Calculated properties

r²SCAN run on YPd₅P₂ [No. 71] finished: density = 8.74 g/cm³
HSE run on Rb3TaH8 [C2/c] finished: theoretical band gap = 3.7 eV
r²SCAN run on Zn3Mo2O9 [P21/m] finished: elastic constant (C44) = 35.1 GPa, elastic constant (C55) = 19.4 GPa, elastic constant (C66) = 26.1 GPa, elastic constant (C15) = -1.9 GPa, elastic constant (C25) = -0.9 GPa, elastic constant (C35) = -0.4 GPa
r²SCAN run on Sn₂IF₃ [No. 20] finished: electrons per atom (filled shells, Sn 5s) = 1.8, band centre from the valence band top (filled shells, Sn 5s) = -4.33 eV, electrons per atom (filled shells, Sn 5p) = 1.0, band centre from the valence band top (filled shells, Sn 5p) = -3.93 eV, electrons per atom (filled shells, I 5p) = 5.4, band centre from the valence band top (filled shells, I 5p) = -1.21 eV
r²SCAN run on SrInGe [No. 62] finished: interband ε2 (3 eV) = 19, interband ε2 (5 eV) = 5.0
r²SCAN shifted to the HSE06 gap run on NaGd₂F₇ [No. 166] finished: onset of direct absorption at 1 per μm = 9.06 eV, theoretical onset above band gap = 0.16 eV, onset of direct absorption at 10 per μm = 9.74 eV, direct absorption at 589 nm = 0.00 per μm, efficiency of an ideal solar cell 0.5 μm thick by direct absorption = 0.0 %
r²SCAN run on La₂BeSiN [No. 11] finished: interband ε2 (3 eV) = 7.7, interband ε2 (5 eV) = 7.3
HSE run on C₁₉H₁₆AuClN₂ [No. 9] finished: theoretical band gap = 3.7 eV
r²SCAN run on Cr₃RuRh₂ [No. 123] finished: states at the Fermi level per eV per atom of its element (Cr 3d) = 1.01, states at the Fermi level per eV per atom of its element (Ru 4d) = 1.10, states at the Fermi level per eV per atom of its element (Rh 4d) = 0.69
r²SCAN + SOC run on Sc₂CBr₂ [No. 166] finished: valence spin splitting = 0.00 meV, valence spin splitting coefficient α = 0.00 eV Å, conduction spin splitting = 0.00 meV, conduction spin splitting coefficient α = 0.00 eV Å
r²SCAN run on SrCoRuP₂ [No. 119] finished: interband ε2 (0.5 eV) = 18, interband ε2 (0.75 eV) = 14, interband ε2 (1 eV) = 20, interband ε2 (1.25 eV) = 18, interband ε2 (1.5 eV) = 22, interband ε2 (2 eV) = 13
r²SCAN+U run on Zn3CoAl8O16 [P-4m2] finished: electrons per atom (filled shells, Zn 3d) = 9.9, band centre from the valence band top (filled shells, Zn 3d) = -4.43 eV, electrons per atom (filled shells, Co 3d) = 7.2, band centre from the valence band top (filled shells, Co 3d) = -2.08 eV, electrons per atom (filled shells, Al 3p) = 0.7, band centre from the valence band top (filled shells, Al 3p) = -4.42 eV
r²SCAN run on Zr₇Co₃ [No. 186] finished: colour CIELAB (L*) = 82, colour CIELAB (a*) = -1, colour CIELAB (b*) = 3, colour CIELAB (C*) = 3
r²SCAN run on Fe₇ZnAl₄ [No. 164] finished: volume = 13 Å³ per atom
r²SCAN run on Nb2Ru3Zn [Cmmm] finished: bulk modulus = 238 GPa
r²SCAN+rVV10 run on (NH₄)₂PdBr₆ [No. 225] finished: electron density of states mass = 0.83 m_e, effective density of conduction states at 300 K = 1.9e+19 per cm³, distance to the next conduction band = 1.12 eV, hole mass = 1.3 m_e, hole density of states mass = 5.8 m_e, effective density of valence states at 300 K = 3.5e+20 per cm³